DFT results

Crystal	Space group	Case	Method	Remark	Result
CoAu2Ag	Pmm2	+1% biaxial strain in the (001) plane	EAM (force field)	-	energy difference ΔE with respect to the unstrained lattice 1.731 meV atom⁻¹; average in-plane stress (σ_xx + σ_yy)/2 (tensile > 0) 1.777 GPa
Cd4Hg2SeS5	P3m1	+4.5% biaxial strain in the (11-20) plane, other dimensions held	Stillinger-Weber (force field)	-	energy difference ΔE with respect to the unstrained lattice 44.50 meV atom⁻¹; average in-plane stress (σ_xx + σ_yy)/2 (tensile > 0) 5.771 GPa
B2 AuMg	-	+3% biaxial strain in the (111) plane	EAM (force field)	-	energy difference ΔE with respect to the unstrained lattice 20.55 meV atom⁻¹; average in-plane stress (σ_xx + σ_yy)/2 (tensile > 0) 5.407 GPa
Pt2Co3W5	P4/mmm	+1.5% shear strain between [001] and [100]	PET-OMat-S (machine-learned potential)	-	energy difference ΔE with respect to the unstrained lattice 1.603 meV atom⁻¹; shear component of the stress tensor 2.428 GPa
InY3N4	R-3m	+1.2% biaxial strain in the (0001) plane	PET-OMat-S+D3(BJ) (machine-learned potential)	-	energy difference ΔE with respect to the unstrained lattice 4.481 meV atom⁻¹; average in-plane stress (σ_xx + σ_yy)/2 (tensile > 0) 4.231 GPa
HfO2	P42/nmc	+1% uniaxial strain along [001]	PET-OMat-S (machine-learned potential)	-	energy difference ΔE with respect to the unstrained lattice 0.916 meV atom⁻¹; uniaxial stress (tension positive) 2.512 GPa
rutile-type cobaltous fluoride	-	-3% biaxial strain in the (001) plane	PET-OMat-S (machine-learned potential)	-	energy difference ΔE with respect to the unstrained lattice 9.690 meV atom⁻¹; average in-plane stress (σ_xx + σ_yy)/2 (tensile > 0) -4.419 GPa
NaLi5P2	P3m1	-1% biaxial strain in the (0001) plane	DFT (PBEsol)	-	energy difference ΔE with respect to the unstrained lattice 1.217 meV atom⁻¹; average in-plane stress (σ_xx + σ_yy)/2 (tensile > 0) -1.042 GPa
BiAsSe2Te	-	two-dimensional crystal, -1% biaxial strain in its plane	PET-OMAD-S (machine-learned potential)	-	energy difference ΔE with respect to the unstrained lattice 1.201 meV atom⁻¹; mean in-plane 2D stress (positive = tensile) -0.699 N/m
HgCd2Te3	I-4m2	-1.6% biaxial strain in the (001) plane	PET-OMAD-S (machine-learned potential)	-	energy difference ΔE with respect to the unstrained lattice 1.878 meV atom⁻¹; average in-plane stress (σ_xx + σ_yy)/2 (tensile > 0) -0.566 GPa
Nd4PbSrO8	Amm2	+3% biaxial strain in the (010) plane	DFT (PBE)	doubtful: the reference from which the result counts may be unsound	energy difference ΔE with respect to the unstrained lattice -2.246 meV atom⁻¹
CuLuSrS3	Cmcm	+3% biaxial strain in the (001) plane, other dimensions held	r2SCAN meta-GGA	-	energy difference ΔE with respect to the unstrained lattice 16.56 meV atom⁻¹; average in-plane stress (σ_xx + σ_yy)/2 (tensile > 0) 4.171 GPa
In4PAs3	Pmm2	+3.6% biaxial strain in the (001) plane	GFN1-xTB (tight binding)	-	energy difference ΔE with respect to the unstrained lattice 10.47 meV atom⁻¹; average in-plane stress (σ_xx + σ_yy)/2 (tensile > 0) 1.687 GPa
Sn6Ni2Co	I4/mmm	-2.4% biaxial strain in the (001) plane	CHGNet 0.3.0 (machine-learned potential)	-	energy difference ΔE with respect to the unstrained lattice 4.921 meV atom⁻¹; average in-plane stress (σ_xx + σ_yy)/2 (tensile > 0) -1.774 GPa
Ge4P2BrCl	-	sheet, +3% uniaxial strain in its plane, at right angles to a shortest lattice vector	PET-OMAD-S (machine-learned potential)	-	energy difference ΔE with respect to the unstrained lattice 1.792 meV atom⁻¹; σ_2D (uniaxial, tensile positive) 0.975 N/m
zinc-blende germanium carbide	F-43m	+1% biaxial strain in the (001) plane	DFT (PBEsol)	-	energy difference ΔE with respect to the unstrained lattice 2.540 meV atom⁻¹; average in-plane stress (σ_xx + σ_yy)/2 (tensile > 0) 3.485 GPa
AlTi2Hf2N3	P6_3/mmc	-1% biaxial strain in the (0001) plane	PET-MAD-S 1.6 (machine-learned potential)	-	energy difference ΔE with respect to the unstrained lattice 2.600 meV atom⁻¹; average in-plane stress (σ_xx + σ_yy)/2 (tensile > 0) -3.378 GPa
WHfO4	P4/mmm	+1% biaxial strain in the (110) plane	PET-MAD-S 1.6 (machine-learned potential)	-	energy difference ΔE with respect to the unstrained lattice 4.003 meV atom⁻¹; average in-plane stress (σ_xx + σ_yy)/2 (tensile > 0) 6.193 GPa
WNb6C2N5	P3m1	+1.5% biaxial strain in the (0001) plane	AM05	doubtful: it includes the strain energy of another functional's geometry	energy difference ΔE with respect to the unstrained lattice 11.43 meV atom⁻¹
baddeleyite-type titanium(IV) oxide	P2_1/c	-0.5% biaxial strain in the (010) plane	PET-OMat-S (machine-learned potential)	-	energy difference ΔE with respect to the unstrained lattice 0.361 meV atom⁻¹; average in-plane stress (σ_xx + σ_yy)/2 (tensile > 0) -1.218 GPa
rock-salt aluminium nitride	-	+2% biaxial strain in the (111) plane	r2SCAN meta-GGA	-	energy difference ΔE with respect to the unstrained lattice 15.18 meV atom⁻¹; average in-plane stress (σ_xx + σ_yy)/2 (tensile > 0) 14.22 GPa
Zr3Hf2CN4	I4mm	+1% uniaxial strain along [110]	PET-OMat-S (machine-learned potential)	-	energy difference ΔE with respect to the unstrained lattice 1.615 meV atom⁻¹; uniaxial stress (tension positive) 4.199 GPa
Mg4SeTe3	P-4m2	+1.5% biaxial strain in the (100) plane	DFT (PBE)	-	energy difference ΔE with respect to the unstrained lattice 2.498 meV atom⁻¹; average in-plane stress (σ_xx + σ_yy)/2 (tensile > 0) 0.874 GPa
GeSi11	Cm	+2.4% biaxial strain in the (001) plane	Tersoff (force field)	-	energy difference ΔE with respect to the unstrained lattice 11.80 meV atom⁻¹; average in-plane stress (σ_xx + σ_yy)/2 (tensile > 0) 3.805 GPa
Al2GaInO6	R3	+2% uniaxial strain along [0001]	RPBE	-	energy difference ΔE with respect to the unstrained lattice 3.441 meV atom⁻¹; uniaxial stress (tension positive) 5.314 GPa
Mg5In2	C2/m	+3% biaxial strain in the (100) plane	PET-MAD-S 1.6 (machine-learned potential)	doubtful	energy difference ΔE with respect to the unstrained lattice 9.583 meV atom⁻¹; average in-plane stress (σ_xx + σ_yy)/2 (tensile > 0) 2.136 GPa
plumbous fluoride (PbF2)	Fm-3m	-2.4% biaxial strain in the (001) plane	vdW-DF	-	energy difference ΔE with respect to the unstrained lattice 6.827 meV atom⁻¹; average in-plane stress (σ_xx + σ_yy)/2 (tensile > 0) -2.446 GPa
Ga6SbAs5	P3m1	+3% biaxial strain in the (11-20) plane	GFN1-xTB (tight binding)	-	energy difference ΔE with respect to the unstrained lattice 14.71 meV atom⁻¹; average in-plane stress (σ_xx + σ_yy)/2 (tensile > 0) 3.123 GPa
W2S3Se	-	two-dimensional crystal, -1% uniaxial strain in its plane, at right angles to a shortest lattice vector	Stillinger-Weber (force field)	-	energy difference ΔE with respect to the unstrained lattice 1.110 meV atom⁻¹; σ_2D (uniaxial, tensile positive) -1.234 N/m
AlIn2Sc2N5	I4mm	+2.4% uniaxial strain along [001], other dimensions held	PET-OMat-S (machine-learned potential)	-	energy difference ΔE with respect to the unstrained lattice 4.506 meV atom⁻¹; uniaxial stress (tension positive) 4.723 GPa
CuNiV	Imm2	+3% uniaxial strain along [001]	vdW-DF-cx	doubtful: it includes the strain energy of another functional's geometry	energy difference ΔE with respect to the unstrained lattice 7.230 meV atom⁻¹
Ga2YLaO6	R32	+2% uniaxial strain along [0001], other dimensions held	DFT (PBEsol)	-	energy difference ΔE with respect to the unstrained lattice 3.731 meV atom⁻¹; uniaxial stress (tension positive) 5.558 GPa